{"formula": "CdPtAu₆", "sg": "I4/mmm, No. 139", "xc": "MACE-MPA-0 (machine-learned potential)", "E_form [eV/atom]": -0.1}
{"formula": "Sr₃HfTiO₇", "sg": "I4mm, No. 107", "xc": "GGA-PBEsol", "E_form [eV/atom]": -3.3}
{"formula": "UAuSb₂", "sg": "P4/nmm, No. 129", "xc": "r²SCAN", "remark": "not the ground state", "E_form [eV/atom]": -0.4}
{"formula": "CoPtNi₂Ge₂", "sg": "P4mm, No. 99", "xc": "r²SCAN", "remark": "doubtful: a missing or small moment may come from starting with too little spin, or none", "E_form [eV/atom]": -0.2}
{"formula": "ErLa₂O₄Cl", "sg": "P4/mmm, No. 123", "xc": "SOGGA", "remark": "not the ground state", "E_form [eV/atom]": -3.2}
{"formula": "In₂AlN₂As", "sg": "P3m1, No. 156", "xc": "GGA-PBEsol", "E_form [eV/atom]": -0.2}
{"formula": "CaHgGe", "sg": "Pnma, No. 62", "xc": "vdW-DF-C09", "remark": "doubtful: it includes the strain energy of another functional's geometry", "E_form [eV/atom]": -0.7}
{"formula": "In₅Sn₂", "sg": "C2/m, No. 12", "xc": "DFT-LDA", "remark": "doubtful: it includes the strain energy of another functional's geometry", "E_form [eV/atom]": 0.0}
{"formula": "Ti2ZnO", "sg": "Cmcm", "xc": "HSE", "E_form [eV/atom]": -1.4}
{"formula": "La₂PdZnAs₂O₂", "sg": "P4̄m2, No. 115", "xc": "GGA-PBEsol", "E_form [eV/atom]": -1.9}
{"formula": "Sc₂YAlN₄", "sg": "Cm, No. 8", "xc": "HSE", "E_form [eV/atom]": -1.7}
{"formula": "Sr₃ZnSb₂O₉", "sg": "P3̄m1, No. 164", "xc": "r²SCAN", "E_form [eV/atom]": -2.4}
{"formula": "ordered HfS₁.₅Te₀.₅", "sg": "P3m1, No. 156", "xc": "vdW-DF3-opt2", "E_form [eV/atom]": -1.5}
{"formula": "Ba₂P₂O₇", "sg": "C2/m, No. 12", "xc": "HSE", "remark": "doubtful: it includes the strain energy of another functional's geometry", "E_form [eV/atom]": -2.9}
{"formula": "CuGe4Se5", "sg": "Immm", "xc": "r²SCAN", "E_form [eV/atom]": -0.1}
{"formula": "PbCdSe2", "sg": "Amm2", "xc": "DFT-LDA", "remark": "doubtful: it includes the strain energy of another functional's geometry", "E_form [eV/atom]": -0.3}
{"formula": "Ge₂AlTaO₆", "sg": "R3̄, No. 148", "xc": "DFT-LDA", "remark": "doubtful: it includes the strain energy of another functional's geometry", "E_form [eV/atom]": -2.5}
{"formula": "FeCo₂Se₄", "sg": "C2/m, No. 12", "xc": "GGA-PBEsol", "E_form [eV/atom]": -0.3}
{"formula": "GdCoGe₃", "sg": "Pmn2₁, No. 31", "xc": "PET-OMat-S (machine-learned potential)", "E_form [eV/atom]": -0.5}
{"formula": "Sc4IrAu2Zn", "sg": "R-3m", "xc": "DFT-LDA", "remark": "doubtful: it includes the strain energy of another functional's geometry", "E_form [eV/atom]": -0.8}
{"formula": "NaLi2Y3S6", "sg": "C2/m", "xc": "HSE", "E_form [eV/atom]": -2.1}
{"formula": "Y₅Sc₃As₂P₆", "sg": "R3̄m, No. 166", "xc": "r²SCAN", "E_form [eV/atom]": -1.8}
{"formula": "GaAl2B5N8", "sg": "P3m1", "xc": "r2SCAN+D3(BJ)-ATM", "E_form [eV/atom]": -0.4}
{"formula": "Ga₂AlP₃", "sg": "Cm, No. 8", "case": "ordering with Cm symmetry, 39% of pairs unlike", "xc": "PET-OMat-S (machine-learned potential)", "E_form [eV/atom]": -0.5}